Al₃InAsSb₃ (space group Pmm2, No. 25) by DSH -> theoretical minimum direct band gap 1.176 eV
Pb₄ZnS₄Se (space group P1, No. 1) by B1WC -> theoretical minimum direct band gap 1.751 eV
Sn₄Ge₄SeSTe₆ (space group Pm, No. 6) by PBE0 -> theoretical minimum direct band gap 1.231 eV
Rb4AgH5 (space group R-3m), on the lattice of Rb4KH5 by DFT (PBEsol) -> theoretical minimum direct band gap 1.175 eV